First-principles data

Task: estimate the r²SCAN result for orthorhombic CoRh<sub>2</sub>Pt<sub>5</sub> [Fmmm].
Answer: Co 3d projected DOS at the Fermi level (states/eV per Co atom) 0.97, Rh 4d projected DOS at the Fermi level (states/eV per Rh atom) 1.35 and Pt 5d projected DOS at the Fermi level (states/eV per Pt atom) 0.81

Q: What does r²SCAN give for tetragonal In<sub>3</sub>Ga [P4/mmm]?
A: The In 5s projected DOS at the Fermi level (states/eV per In atom) is 0.14, the In 5p projected DOS at the Fermi level (states/eV per In atom) is 0.29, the Ga 4s projected DOS at the Fermi level (states/eV per Ga atom) is 0.15 and the Ga 4p projected DOS at the Fermi level (states/eV per Ga atom) is 0.30.

Task: estimate the r²SCAN result for monoclinic Mn<sub>2</sub>P<sub>3</sub> [C2/m].
Answer: Mn 3d projected DOS at the Fermi level (states/eV per Mn atom) 0.42 and P 3p projected DOS at the Fermi level (states/eV per P atom) 0.086

Q: What does r²SCAN give for rhombohedral BaLa<sub>2</sub>Pt<sub>9</sub> [R-3m]?
A: The Ba 5d projected DOS at the Fermi level (states/eV per Ba atom) is 0.31, the La 5d projected DOS at the Fermi level (states/eV per La atom) is 0.31, the La 4f projected DOS at the Fermi level (states/eV per La atom) is 0.047 and the Pt 5d projected DOS at the Fermi level (states/eV per Pt atom) is 0.64.

Q: What does r²SCAN give for tetragonal Pd<sub>3</sub>Cu<sub>4</sub>Au [P4/mmm]?
A: The Pd 4d projected DOS at the Fermi level (states/eV per Pd atom) is 0.20, the Cu 3d projected DOS at the Fermi level (states/eV per Cu atom) is 0.14 and the Au 5d projected DOS at the Fermi level (states/eV per Au atom) is 0.052.

Task: estimate the r²SCAN result for NpH2 [Fm-3m].
Answer: Np 6d projected DOS at the Fermi level (states/eV per Np atom) 0.38, Np 5f projected DOS at the Fermi level (states/eV per Np atom) 0.41 and H 1s projected DOS at the Fermi level (states/eV per H atom) 0.003

Task: estimate the r²SCAN result for orthorhombic RaNb<sub>2</sub>F<sub>11</sub> [Ibam].
Answer: Ra 6d projected DOS at the Fermi level (states/eV per Ra atom) 0.007, Nb 4d projected DOS at the Fermi level (states/eV per Nb atom) 0.47 and F 2p projected DOS at the Fermi level (states/eV per F atom) 0.025

Task: estimate the r²SCAN result for hexagonal Mg<sub>3</sub>PdIn<sub>3</sub> [P6<sub>3</sub>/mmc].
Answer: Pd 4d projected DOS at the Fermi level (states/eV per Pd atom) 0.12, In 5s projected DOS at the Fermi level (states/eV per In atom) 0.10 and In 5p projected DOS at the Fermi level (states/eV per In atom) 0.39